Computed values

Compound & System & Method & Remark & Overall reaction energy per atom removed [eV] \\
\hline
surface-fluorinated monoclinic ZrO2(-111) (F coverage: 18.0 atoms/nm²) & reaction Zr* + 4 F* + 4 Hhfac(g) → Zr vacancy + Zr(hfac)4(g) + 4 HF(g) at a top Zr atom (originally bonded to 6 F; already out on the surface, 6.4 Å from its lattice site), in a rebuilt form of the surface, 1.33 nm² cell & ωB97M-V//r2SCAN+rVV10 & r2SCAN+rVV10 missed its lab check on which materials etch; the last uptake includes an O atom's return to its site; the surface has many rebuilt forms, and lower ones may exist; the surface is metastable, as it has a lower form & 1.74 \\